{"formula": "GeSi4C", "sg": "Imm2, No. 44", "case": "+1% uniaxial deformation along [001]", "xc": "LDA", "lattice parameter a [Å]": 3.554, "b lattice parameter [Å]": 3.619, "lattice parameter c [Å]": 15.63, "density [g/cm3]": 3.254, "average distance from each atom to its closest neighbor [Å]": 2.169, "smallest first-neighbour distance of germanium [Å]": 2.114}
{"formula": "GeSi3O8", "sg": "C2, No. 5", "case": "+4.5% equibiaxial strain in (001)", "xc": "PBE", "lattice parameter a [Å]": 7.508, "b lattice parameter [Å]": 7.500, "lattice parameter c [Å]": 7.089, "density [g/cm3]": 2.370, "average distance from each atom to its closest neighbor [Å]": 1.649, "smallest first-neighbour distance of silicon [Å]": 1.632}
{"formula": "Na3AuH4O4", "sg": "Cm", "xc": "PBEsol", "lattice parameter a [Å]": 10.99, "b lattice parameter [Å]": 6.584, "lattice parameter c [Å]": 3.562, "density [g/cm3]": 4.536, "average distance from each atom to its closest neighbor [Å]": 1.424, "lattice angle β of the conventional cell [deg]": 108.5}
{"formula": "Co3NiGeSi3", "sg": "R3, No. 146", "case": "-2% equibiaxial strain in (0001)", "xc": "PBEsol", "lattice parameter a [Å]": 6.147, "lattice parameter c [Å]": 7.891, "density [g/cm3]": 7.569, "average distance from each atom to its closest neighbor [Å]": 2.294, "smallest first-neighbour distance of cobalt [Å]": 2.275, "distance from cobalt to the furthest atom in its first coordination sphere [Å]": 2.781}
{"formula": "SiSe2 (silicon diselenide)", "sg": "C2, No. 5", "experimental value": "SiSe2 (phase not stated): density 3.665 g/cm³", "xc": "PBEsol", "lattice parameter a [Å]": 8.701, "b lattice parameter [Å]": 10.07, "lattice parameter c [Å]": 8.534, "density [g/cm3]": 3.358, "average distance from each atom to its closest neighbor [Å]": 2.293, "lattice angle β of the conventional cell [deg]": 100.3}
{"formula": "CsBaMnO3", "sg": "Cmce", "xc": "PBE+U", "lattice parameter a [Å]": 6.110, "b lattice parameter [Å]": 11.92, "lattice parameter c [Å]": 13.21}
{"formula": "η2-AlCu", "sg": "C2/m, No. 12", "case": "+2.4% equibiaxial strain in (100)", "experimental value": "unstrained AlCu (η, C2/m): density 5.31 g/cm³", "xc": "PBE", "lattice parameter a [Å]": 12.10, "b lattice parameter [Å]": 4.196, "lattice parameter c [Å]": 7.089, "density [g/cm3]": 5.157, "average distance from each atom to its closest neighbor [Å]": 2.489, "smallest first-neighbour distance of aluminum [Å]": 2.392}
{"formula": "Sn2PtS4Se2", "sg": "P-3m1, No. 164", "xc": "rev-vdW-DF2", "lattice parameter a [Å]": 3.704, "lattice parameter c [Å]": 16.86, "density [g/cm3]": 5.959, "average distance from each atom to its closest neighbor [Å]": 2.568}